Computed values

A surface Co atom (bonded to 9 Co, and to O of the adsorbate; 0.1 Å above the adsorbate-free surface's top heavy atom; one of 4 alike) beside the adsorbed product of the step O2 → O* + O* (O2 dissociates at its O-O bond) on bare Co(0001) (coverage 1.19 per nm²) was studied in r2SCAN ΔSCF on r2SCAN+rVV10 geometries (remark: its calibration, in a metal, may not carry over; the product may have lower forms; about the mean of a spin-split line), where its binding energy of the Co 2p3/2 photoemission line (zero at the Fermi level, calibrated using one measured line) equals 778.48 eV.